Calculated properties

When orthorhombic GeO6Sr2Zr (space group Amm2) is calculated with DFT (LDA) (remark: doubtful: it includes the strain energy of another functional's geometry), the formation energy is -3.2 eV/atom.

We ran SevenNet-l3i5+D3(BJ) (machine-learned potential) on orthorhombic Cl2CuF2Sb (space group Pmn2_1) and found that its formation energy is -1.3 eV/atom.

When AlCoTeSe (space group P3m1) is calculated with PET-OMat-S (machine-learned potential), the formation energy is -0.1 eV/atom.

When monoclinic SbScTe3 (space group Cc) is calculated with DFT-PBE, the formation energy is -0.5 eV/atom.

When BaSrHfNbO6 (space group P42/mmc) is calculated with MACE-MPA-0 (machine-learned potential), the formation energy is -3.2 eV/atom.

We ran MACE-MPA-0 (machine-learned potential) on Mn5Co3 (space group Im-3m) and found that its formation energy is 0.0 eV/atom.

When rhombohedral MgTe2Zn (space group R3m) is calculated with DFT-PBEsol, the formation energy is -0.6 eV/atom.

When monoclinic C5Nb2Ta3 (space group C2/m) is calculated with DFT-PBEsol, the formation energy is -0.7 eV/atom.

We ran r2SCAN+rVV10 on wurtzite silicon carbide (starting prototype: wurtzite) (remark: doubtful: it includes the strain energy of another functional's geometry) and found that its formation energy is -0.4 eV/atom. Measurements on SiC (phase not stated) find a formation enthalpy of -15 kcal/mol (298 K).

We ran DFT-PBE on rhombohedral scandium oxide (space group R-3c) (remark: doubtful: it includes the strain energy of another functional's geometry) and found that its formation energy is -3.5 eV/atom. Measurements on Sc2O3 (Ia-3) find a formation enthalpy of -1905 kJ/mol.

When trigonal Hf2O6Sn (space group P-3m1) is calculated with DFT (r2SCAN) (remark: doubtful: it includes the strain energy of another functional's geometry), the formation energy is -3.1 eV/atom.

When orthorhombic ErMnSi2 (space group Immm) is calculated with DFT-PBE, the formation energy is -0.6 eV/atom.